DFT results

wurtzite AlN in P63mc, neutral Al interstitial, 36-atom cell by optB88-vdW (remark: doubtful: the moment doesn't fit the electron count, so bands are partly filled on this k-mesh) → theoretical widest gap near the Fermi level 1.831 eV, theoretical gap between filled and empty levels 0.000 eV; vs lab value: undoped AlN (wurtzite, P63mc): band gap = 6.1 eV (0 K)
Heusler SnFe2Ti (110) surface in Fm-3m, #225, 4.2 Å thin film by DFT-PBEsol (remark: doubtful) → surface energy 2.12 J/m²
InGa3Se3S in P3m1, Cd substituting for Ga (site 1 of 3), 16.7% Cd by r2SCANh+D4 (remark: doubtful) → net spin moment of the cell 0.280 μB, largest spin moment on one atom 0.177 μB
CoCu2 in I4/mmm, (001) surface, 5.5 Å film by MEAM (force field) → surface energy 1.40 J/m²
Bi2SbAsS3Te3, sheet by revTPSS (remark: doubtful) → electron affinity 5.19 eV
CdO, (110) film, about 9 Å thick, with Mg for the outermost Cd by DFT-PBEsol → mean distance to the nearest neighbour 2.044 Å, height between the outermost atoms 6.623 Å, distance from a replaced site to the nearest atom of the rest of the film 1.930 Å
WMoSSe3 in P3m1, Bi substituting for S, 1 in 4 by SevenNet-l3i5 (machine-learned potential) (remark: doubtful: it includes the strain energy of another functional's geometry) → substitution energy 2.12 eV
Na2ZnGeO4 in C2/m, (010) surface, 6.1 Å film by DFT-PBE → mean distance to the nearest neighbour 1.971 Å, distance between the film's outermost nuclei 5.516 Å, shortest distance between two atoms 1.784 Å
PbCa2BaO in P4/mmm, #123 by revPBE+D3(BJ) (remark: doubtful: the cell and its end members may not have kept one structure) → energy of mixing from Ba3PbO and Ca3PbO in the Pm-3m structure 109.2 meV/atom
zinc indium sulfide, Cu at the Zn position in a sheet, biaxially strained in plane by +1.2%, doped at 1 in 4 by PBE+D3(BJ) → lattice constant a 3.962 Å, height between the outermost atoms 9.298 Å, mean distance from the doped site to its 3 nearest neighbours 2.302 Å, change in area per atom 0.000 %
Zn2MgO3 (11-20) surface in P3m1, #156, 4.8 Å thin film by PBE+D3(BJ) (remark: doubtful: it includes the strain energy of another functional's geometry) → surface energy 1.44 J/m²
TaZrTe4 in P-3m1, #164, Br at the Te position (next to 3 Zr), with 25% bromine by LDA (VWN) → density of states within about 0.4 eV of the Fermi level 0.540 states/eV per atom
Li2CsCl3 (110) surface in Cmcm, #63, 7.3 Å thin film by DFT-PBEsol → ionization energy 6.93 eV
Li3Tl2KI3Br3 in Cm, #8 by HSEsol → theoretical band gap 3.24 eV
Zr4Al2CO in P-3m1, neutral O vacancy, 32-atom cell by DFT-PBEsol → density of states within about 0.4 eV of the Fermi level 0.530 states/eV per atom
ordered Sn0.25Si0.75C in R3m, #160, B at the C position (site 1 of 2), 1 in every 16, with -0.5% equibiaxial strain parallel to (111) in the ordered crystal's frame by DFT-PBEsol → lattice constant a 6.364 Å, lattice constant c 7.851 Å, mean distance from the doped site to its 4 nearest neighbours 2.011 Å, change in volume per atom 0.063 %